Computed values

- Li2TaSbO6 [R-3]: r²SCANh calculated energy band gap 4.31 eV